A Ga atom (bonded to 4 O; 3.64 Å from the defect) at an O vacancy holding one H (charge -1; as H on metal; the missing O was bonded to 1 In and 2 Ga; nearest metals In at 1.7 Å, Ga at 1.9 Å, Ga at 1.9 Å, Ga at 3.2 Å and Ga at 3.6 Å) in non-crystalline In–Ga–Zn oxide with [In]:[Ga]:[Zn] = 1:4:1 was studied in LAK on r²SCAN geometries (remark: such values missed their lab check; a learned potential made the glass; metals trap two of the electrons, and in HSE06 such forms are almost never as stable as charge +1), where its NQCC C_Q for Ga-71 equals -18.1 MHz.
A Ga atom (bonded to 5 O; 1.87 Å from the defect) at an O vacancy (charge +2; the missing O was bonded to 3 Ga; nearest metals Ga at 1.9 Å, Ga at 1.9 Å, Ga at 2.0 Å, Ga at 3.5 Å and Ga at 3.6 Å) in amorphous In-Ga mixed oxide with a molar In-to-Ga ratio of 1:5 was studied in HSE06 on r²SCAN geometries (remark: such values missed their lab check; a learned potential made the glass), where its NQCC C_Q for Ga-71 equals -25.2 MHz.
Within LAK on r²SCAN geometries, a Ga atom (bonded to 4 O at 1.83 to 1.88 Å) in amorphous In-Ga mixed oxide with a molar In-to-Ga ratio of 1:2 (melt-quench model no. 8, without defects) (remark: such values missed their lab check; a learned potential made the glass) is found to have a NQCC C_Q for Ga-71 of -12.2 MHz.
Within LAK on r²SCAN geometries, a Ga atom (bonded to 4 O; 1.65 Å from the defect) at an O vacancy (charge +2; the missing O was bonded to 2 Ga and 1 Zn; nearest metals Ga at 1.6 Å, Ga at 2.4 Å, Zn at 2.8 Å, Ga at 3.4 Å and Ga at 3.6 Å) in amorphous Ga-Zn oxide (Ga:Zn = 5:1) (remark: such values missed their lab check; a learned potential made the glass) is found to have a NQCC C_Q for Ga-71 of -10.2 MHz.